DFT results

Compound & Space group & Case & Method & Remark & Result \\
\hline
TmAgW$_{2}$O$_{8}$ & C2/m & - & r²SCAN & 4f moments left out & net magnetic moment μ 0.00 Bohr magnetons per atom \\
monoclinic lithium stannate(001) & C2/c & - & r²SCAN & - & ionization potential (IP) 5.05 eV \\
LiZr3Te6 & P-3m1 & - & rev-vdW-DF2 & - & formation energy -0.94 eV atom⁻¹ \\
NaIn$_{2}$Ga & P4/mmm & - & r2SCAN+rVV10 & - & crystallographic density D$_{x}$ 5.95 g/cc; E$_{compound}$ − E$_{competing}$ phases 107 meV atom⁻¹; cohesive energy E$_{c}$ 2.44 eV atom⁻¹; D(E$_{F}$) 0.41 per eV per atom \\
CoGa4 & R-3m & (01-12) surface, no spin & r²SCAN & - & surface formation energy 1.06 J/m^2 \\
CaZrN$_{2}$ & R-3m & - & HSE & - & maximum directional lattice thermal conductivity κ$_{lat}$ at T = 300 K (BTE with HSE06 force constants) 15.27 W/mK \\
Sc$_{4}$C$_{3}$ & I-43d & - & a fit to the RPA's screening (on r2SCAN's bands) & - & inverse screening length 1.42 Å⁻¹ \\
YCrO3 & Pnma & temperature: 300, grain: 20, mass of: Y, mass: 20.0 & Boltzmann equation in r2SCAN, with Y's mass set to 20 & - & average phonon linewidth-to-frequency ratio at 300 K from the r2SCAN Boltzmann transport equation with the mass of one element modified 1.04 %; off-diagonal share of the phonon thermal conductivity at 300 K from r2SCAN Boltzmann transport with one atomic species assigned a different mass 5.03 %; four-phonon contribution to the total scattering rate of heat-carrying phonons at 300 K with one element's mass modified (BTE, r2SCAN) 6.7 %; Λ$_{50}$ at 300 K (phonon BTE, r2SCAN, mass of one element changed) 33.5 nm \\
forsterite (Mg2SiO4) & Pnma & - & r²SCAN & - & maximum directional lattice thermal conductivity at 300 K from the Boltzmann transport equation with r2SCAN 13.97 W/mK; r2SCAN isotope effect P = (κ$_{pure}$ − κ$_{nat}$)/κ$_{nat}$ on the lattice thermal conductivity at 300 K 1.92 % \\
AlTi$_{2}$V$_{2}$N$_{3}$ & P6$_{3}$/mmc & - & r2SCAN, from the optical spectrum & - & free-carrier plasma energy 1.76 eV \\
Mn2FeO5 & Cmcm & - & r2SCAN+U & - & maximum local magnetic moment 3.87 Bohr magnetons; net magnetization 0.26 T; magnitude of the spin polarisation P at the Fermi energy 100 %; FM stabilisation energy against the most favourable competing order -48 meV per magnetic atom \\
calcium stannate & R-3 & - & r2SCAN with the gap of HSE06, with independent particles & - & largest principal refractive index at 450 nm 1.91 \\
Bi$_{2}$FeGaO$_{6}$ & P1 & - & r2SCAN+U, at 300 K with vibrations & - & vibrationally corrected r²SCAN+U equilibrium volume at 300 K 13.42 Å³ per atom \\
LaCu$_{2}$Ga$_{2}$ & P4/nmm & - & r²SCAN & - & crystallographic density D$_{x}$ 7.36 g/cc; E$_{compound}$ − E$_{competing}$ phases 14 meV atom⁻¹; cohesive energy E$_{c}$ 3.96 eV atom⁻¹; D(E$_{F}$) 0.57 per eV per atom \\
ZrTi$_{2}$N & P6$_{3}$/mmc & - & r²SCAN & - & calculated electronic band gap 0.00 eV \\
SiAsS & P-1 & - & r2SCAN+D4 & - & bulk modulus B 23 GPa \\